Relaxed structures from a DFT study of AlH2I adsorbed on Al-terminated NiAl(100)

They can include metastable forms and reference structures, such as a clean host or a free molecule. Learned potentials proposed many of the starting structures, and made any amorphous part.

A slab (Al49H2INi36), relaxed in rev-vdW-DF2 with the first 48 atoms held:
88
Lattice="10.3862 0 0 -3.9947 9.5872 0 0 0 25" pbc="T T F"
Al 1.997 0.4 6
Al 5.992 1.198 6
Al -0.399 1.997 6
Al 3.595 2.796 6
Al 7.59 3.595 6
Al 1.198 4.394 6
Al 5.193 5.193 6
Al -1.198 5.992 6
Al 2.796 6.791 6
Al 6.791 7.59 6
Al 0.399 8.389 6
Al 4.394 9.188 6
Ni 0 0 7.44
Ni 3.995 0.799 7.44
Ni 7.989 1.598 7.44
Ni 1.598 2.397 7.44
Ni 5.593 3.196 7.44
Ni -0.799 3.995 7.44
Ni 3.196 4.794 7.44
Ni 7.19 5.593 7.44
Ni 0.799 6.392 7.44
Ni 4.794 7.19 7.44
Ni -1.598 7.989 7.44
Ni 2.397 8.788 7.44
Al 1.997 0.4 8.881
Al 5.992 1.198 8.881
Al -0.399 1.997 8.881
Al 3.595 2.796 8.881
Al 7.59 3.595 8.881
Al 1.198 4.394 8.881
Al 5.193 5.193 8.881
Al -1.198 5.992 8.881
Al 2.796 6.791 8.881
Al 6.791 7.59 8.881
Al 0.399 8.389 8.881
Al 4.394 9.188 8.881
Ni 0 0 10.321
Ni 3.995 0.799 10.321
Ni 7.989 1.598 10.321
Ni 1.598 2.397 10.321
Ni 5.593 3.196 10.321
Ni -0.799 3.995 10.321
Ni 3.196 4.794 10.321
Ni 7.19 5.593 10.321
Ni 0.799 6.392 10.321
Ni 4.794 7.19 10.321
Ni -1.598 7.989 10.321
Ni 2.397 8.788 10.321
Al 1.985 0.39 11.768
Al 5.983 1.199 11.78
Al -0.401 1.986 11.761
Al 3.599 2.811 11.768
Al 7.602 3.579 11.767
Al 1.209 4.4 11.761
Al 5.2 5.19 11.768
Al -1.179 5.987 11.767
Al 2.774 6.793 11.751
Al 6.796 7.585 11.768
Al 0.396 8.397 11.78
Al 4.384 9.207 11.751
Ni 3.933 0.84 13.241
Ni 1.602 2.394 13.215
Ni -0.758 3.967 13.211
Ni 3.225 4.835 13.244
Ni 7.208 5.581 13.183
Ni 4.748 7.221 13.164
Ni 6.364 9.544 13.244
Ni 7.975 1.6 13.296
Ni 5.615 3.197 13.271
Ni 0.791 6.404 13.296
Ni -1.59 7.968 13.271
Ni 2.415 8.776 13.267
Al 1.95 0.391 14.608
Al 5.946 1.187 14.609
Al -0.375 1.987 14.596
Al 3.585 2.844 14.608
Al 7.628 3.616 14.62
Al 1.217 4.376 14.596
Al 5.253 5.207 14.638
Al -1.203 5.949 14.62
Al 2.783 6.779 14.624
Al 6.801 7.53 14.639
Al 0.392 8.436 14.609
Al 4.4 9.205 14.624
H 3.124 6.844 16.291
H 4.471 8.865 16.291
Al 4.887 7.128 16.562
I 5.056 7.015 19.069

A slab (Al49H2INi36), relaxed in rev-vdW-DF2 with the first 48 atoms held:
88
Lattice="10.3862 0 0 -3.9947 9.5872 0 0 0 25" pbc="T T F"
Al 1.997 0.4 6
Al 5.992 1.198 6
Al -0.399 1.997 6
Al 3.595 2.796 6
Al 7.59 3.595 6
Al 1.198 4.394 6
Al 5.193 5.193 6
Al -1.198 5.992 6
Al 2.796 6.791 6
Al 6.791 7.59 6
Al 0.399 8.389 6
Al 4.394 9.188 6
Ni 0 0 7.44
Ni 3.995 0.799 7.44
Ni 7.989 1.598 7.44
Ni 1.598 2.397 7.44
Ni 5.593 3.196 7.44
Ni -0.799 3.995 7.44
Ni 3.196 4.794 7.44
Ni 7.19 5.593 7.44
Ni 0.799 6.392 7.44
Ni 4.794 7.19 7.44
Ni -1.598 7.989 7.44
Ni 2.397 8.788 7.44
Al 1.997 0.4 8.881
Al 5.992 1.198 8.881
Al -0.399 1.997 8.881
Al 3.595 2.796 8.881
Al 7.59 3.595 8.881
Al 1.198 4.394 8.881
Al 5.193 5.193 8.881
Al -1.198 5.992 8.881
Al 2.796 6.791 8.881
Al 6.791 7.59 8.881
Al 0.399 8.389 8.881
Al 4.394 9.188 8.881
Ni 0 0 10.321
Ni 3.995 0.799 10.321
Ni 7.989 1.598 10.321
Ni 1.598 2.397 10.321
Ni 5.593 3.196 10.321
Ni -0.799 3.995 10.321
Ni 3.196 4.794 10.321
Ni 7.19 5.593 10.321
Ni 0.799 6.392 10.321
Ni 4.794 7.19 10.321
Ni -1.598 7.989 10.321
Ni 2.397 8.788 10.321
Al 2.007 0.41 11.749
Al -1.213 5.981 11.743
Al 6.78 7.576 11.747
Al 0.4 8.405 11.748
Al 5.994 1.219 11.79
Al -0.397 1.997 11.764
Al 3.615 2.803 11.782
Al 7.576 3.586 11.804
Al 1.213 4.393 11.757
Al 5.193 5.174 11.787
Al 2.794 6.786 11.763
Al 4.387 9.193 11.762
Ni -0.757 4.001 13.193
Ni 0.758 6.408 13.176
Ni 4.777 7.198 13.235
Ni -1.606 7.975 13.153
Ni 2.39 8.773 13.223
Ni -3.98 9.576 13.174
Ni 3.992 0.813 13.277
Ni 7.994 1.595 13.287
Ni 1.614 2.403 13.267
Ni 3.191 4.799 13.291
Ni 7.17 5.583 13.261
Ni 5.634 3.2 13.464
Al 1.988 0.353 14.577
Al 6.01 1.091 14.646
Al -0.363 1.965 14.61
Al 3.552 2.792 14.634
Al 1.169 4.438 14.596
Al 5.166 5.291 14.649
Al -1.206 6.022 14.589
Al 2.738 6.815 14.607
Al 6.815 7.609 14.576
Al 0.358 8.368 14.584
Al 4.432 9.169 14.599
Al 7.788 3.634 14.7
H 6.039 1.393 16.308
Al 5.934 3.262 16.348
H 5.318 5.029 16.31
I 3.47 2.772 17.413

A slab (Al49H2INi36), relaxed in rev-vdW-DF2 with the first 48 atoms held:
88
Lattice="10.3862 0 0 -3.9947 9.5872 0 0 0 25" pbc="T T F"
Al 1.997 0.4 6
Al 5.992 1.198 6
Al -0.399 1.997 6
Al 3.595 2.796 6
Al 7.59 3.595 6
Al 1.198 4.394 6
Al 5.193 5.193 6
Al -1.198 5.992 6
Al 2.796 6.791 6
Al 6.791 7.59 6
Al 0.399 8.389 6
Al 4.394 9.188 6
Ni 0 0 7.44
Ni 3.995 0.799 7.44
Ni 7.989 1.598 7.44
Ni 1.598 2.397 7.44
Ni 5.593 3.196 7.44
Ni -0.799 3.995 7.44
Ni 3.196 4.794 7.44
Ni 7.19 5.593 7.44
Ni 0.799 6.392 7.44
Ni 4.794 7.19 7.44
Ni -1.598 7.989 7.44
Ni 2.397 8.788 7.44
Al 1.997 0.4 8.881
Al 5.992 1.198 8.881
Al -0.399 1.997 8.881
Al 3.595 2.796 8.881
Al 7.59 3.595 8.881
Al 1.198 4.394 8.881
Al 5.193 5.193 8.881
Al -1.198 5.992 8.881
Al 2.796 6.791 8.881
Al 6.791 7.59 8.881
Al 0.399 8.389 8.881
Al 4.394 9.188 8.881
Ni 0 0 10.321
Ni 3.995 0.799 10.321
Ni 7.989 1.598 10.321
Ni 1.598 2.397 10.321
Ni 5.593 3.196 10.321
Ni -0.799 3.995 10.321
Ni 3.196 4.794 10.321
Ni 7.19 5.593 10.321
Ni 0.799 6.392 10.321
Ni 4.794 7.19 10.321
Ni -1.598 7.989 10.321
Ni 2.397 8.788 10.321
Al -0.415 1.986 11.743
Al 7.579 3.582 11.747
Al 1.198 4.41 11.747
Al -1.189 6.003 11.749
Al 2.012 0.398 11.756
Al 5.992 1.179 11.787
Al 3.593 2.791 11.762
Al 5.186 5.198 11.761
Al 2.798 6.811 11.79
Al 6.794 7.59 11.764
Al 0.419 8.396 11.782
Al 4.38 9.178 11.804
Ni 0.042 0.006 13.194
Ni 1.557 2.414 13.175
Ni 5.576 3.203 13.236
Ni -0.807 3.98 13.156
Ni 3.189 4.778 13.222
Ni 7.204 5.582 13.173
Ni 3.99 0.805 13.291
Ni 7.969 1.589 13.261
Ni 0.796 6.405 13.277
Ni 4.798 7.187 13.286
Ni -1.583 7.996 13.267
Ni 2.438 8.793 13.462
Al 1.968 0.444 14.596
Al 5.965 1.296 14.649
Al -0.407 2.027 14.589
Al 3.536 2.821 14.608
Al 7.613 3.614 14.576
Al 1.158 4.373 14.583
Al 5.23 5.174 14.6
Al -1.208 5.947 14.576
Al 2.814 6.684 14.646
Al 6.826 7.557 14.611
Al 0.356 8.385 14.632
Al 4.591 9.226 14.699
H 6.116 1.033 16.309
H 2.843 6.986 16.307
Al 2.739 8.854 16.349
I 0.275 8.365 17.413

A slab (Al49H2INi36), relaxed in rev-vdW-DF2 with the first 48 atoms held:
88
Lattice="10.3862 0 0 -3.9947 9.5872 0 0 0 25" pbc="T T F"
Al 1.997 0.4 6
Al 5.992 1.198 6
Al -0.399 1.997 6
Al 3.595 2.796 6
Al 7.59 3.595 6
Al 1.198 4.394 6
Al 5.193 5.193 6
Al -1.198 5.992 6
Al 2.796 6.791 6
Al 6.791 7.59 6
Al 0.399 8.389 6
Al 4.394 9.188 6
Ni 0 0 7.44
Ni 3.995 0.799 7.44
Ni 7.989 1.598 7.44
Ni 1.598 2.397 7.44
Ni 5.593 3.196 7.44
Ni -0.799 3.995 7.44
Ni 3.196 4.794 7.44
Ni 7.19 5.593 7.44
Ni 0.799 6.392 7.44
Ni 4.794 7.19 7.44
Ni -1.598 7.989 7.44
Ni 2.397 8.788 7.44
Al 1.997 0.4 8.881
Al 5.992 1.198 8.881
Al -0.399 1.997 8.881
Al 3.595 2.796 8.881
Al 7.59 3.595 8.881
Al 1.198 4.394 8.881
Al 5.193 5.193 8.881
Al -1.198 5.992 8.881
Al 2.796 6.791 8.881
Al 6.791 7.59 8.881
Al 0.399 8.389 8.881
Al 4.394 9.188 8.881
Ni 0 0 10.321
Ni 3.995 0.799 10.321
Ni 7.989 1.598 10.321
Ni 1.598 2.397 10.321
Ni 5.593 3.196 10.321
Ni -0.799 3.995 10.321
Ni 3.196 4.794 10.321
Ni 7.19 5.593 10.321
Ni 0.799 6.392 10.321
Ni 4.794 7.19 10.321
Ni -1.598 7.989 10.321
Ni 2.397 8.788 10.321
Al 5.994 1.207 11.749
Al 2 0.398 11.77
Al -0.393 1.992 11.75
Al 3.607 2.806 11.778
Al 7.592 3.595 11.773
Al 1.214 4.397 11.772
Al 5.174 5.192 11.779
Al -1.193 6.002 11.758
Al 2.778 6.776 11.774
Al 6.785 7.587 11.761
Al 0.397 8.37 11.763
Al 4.394 9.201 11.756
Ni 4.026 0.779 13.181
Ni 7.979 1.617 13.234
Ni -0.794 4.012 13.229
Ni 7.2 5.576 13.205
Ni 4.75 7.217 13.195
Ni 2.396 8.802 13.197
Ni 6.395 9.565 13.242
Ni 1.612 2.403 13.263
Ni 5.626 3.21 13.266
Ni 3.191 4.782 13.348
Ni 0.778 6.359 13.323
Ni -1.617 7.989 13.266
Al -0.406 1.975 14.534
Al 2.023 0.397 14.615
Al 5.989 1.185 14.602
Al 3.641 2.745 14.614
Al 1.187 4.361 14.646
Al 5.217 5.231 14.626
Al -1.245 6.008 14.612
Al 2.792 6.828 14.613
Al 6.738 7.572 14.594
Al 0.41 8.403 14.592
Al 4.377 9.204 14.604
Al 7.589 3.564 14.716
H -1.349 6.04 16.314
Al 8.408 4.515 16.952
I 0.727 3.837 17.317
H 7.938 4.889 18.429

A slab (Al49H2INi36), relaxed in rev-vdW-DF2 with the first 48 atoms held:
88
Lattice="10.3862 0 0 -3.9947 9.5872 0 0 0 25" pbc="T T F"
Al 1.997 0.4 6
Al 5.992 1.198 6
Al -0.399 1.997 6
Al 3.595 2.796 6
Al 7.59 3.595 6
Al 1.198 4.394 6
Al 5.193 5.193 6
Al -1.198 5.992 6
Al 2.796 6.791 6
Al 6.791 7.59 6
Al 0.399 8.389 6
Al 4.394 9.188 6
Ni 0 0 7.44
Ni 3.995 0.799 7.44
Ni 7.989 1.598 7.44
Ni 1.598 2.397 7.44
Ni 5.593 3.196 7.44
Ni -0.799 3.995 7.44
Ni 3.196 4.794 7.44
Ni 7.19 5.593 7.44
Ni 0.799 6.392 7.44
Ni 4.794 7.19 7.44
Ni -1.598 7.989 7.44
Ni 2.397 8.788 7.44
Al 1.997 0.4 8.881
Al 5.992 1.198 8.881
Al -0.399 1.997 8.881
Al 3.595 2.796 8.881
Al 7.59 3.595 8.881
Al 1.198 4.394 8.881
Al 5.193 5.193 8.881
Al -1.198 5.992 8.881
Al 2.796 6.791 8.881
Al 6.791 7.59 8.881
Al 0.399 8.389 8.881
Al 4.394 9.188 8.881
Ni 0 0 10.321
Ni 3.995 0.799 10.321
Ni 7.989 1.598 10.321
Ni 1.598 2.397 10.321
Ni 5.593 3.196 10.321
Ni -0.799 3.995 10.321
Ni 3.196 4.794 10.321
Ni 7.19 5.593 10.321
Ni 0.799 6.392 10.321
Ni 4.794 7.19 10.321
Ni -1.598 7.989 10.321
Ni 2.397 8.788 10.321
Al 2.014 0.406 11.751
Al 5.995 1.187 11.755
Al -0.393 2.004 11.767
Al 3.587 2.791 11.77
Al 7.602 3.6 11.759
Al 1.18 4.399 11.769
Al 5.198 5.204 11.753
Al -1.217 5.979 11.772
Al 2.789 6.807 11.772
Al 6.79 7.57 11.76
Al 0.408 8.404 11.768
Al 4.397 9.173 11.77
Ni 7.991 1.589 13.224
Ni 1.592 2.413 13.241
Ni 5.582 3.201 13.214
Ni 3.202 4.796 13.177
Ni 0.753 6.411 13.198
Ni -1.593 7.996 13.205
Ni -3.95 9.568 13.155
Ni 4.01 0.821 13.277
Ni -0.787 3.981 13.321
Ni 7.16 5.572 13.312
Ni 4.785 7.174 13.281
Ni 2.419 8.794 13.313
Al 1.992 0.393 14.594
Al 6.004 1.213 14.586
Al -0.375 1.939 14.613
Al 7.588 3.563 14.578
Al 1.226 4.431 14.626
Al 5.15 5.18 14.618
Al -1.21 6.011 14.616
Al 2.747 6.767 14.61
Al 6.805 7.613 14.594
Al 0.382 8.392 14.611
Al 4.462 9.185 14.614
Al 3.54 2.782 14.668
H 5.104 5.141 16.335
Al 4.213 3.727 16.916
I 6.722 2.353 17.162
H 3.837 4.131 18.411
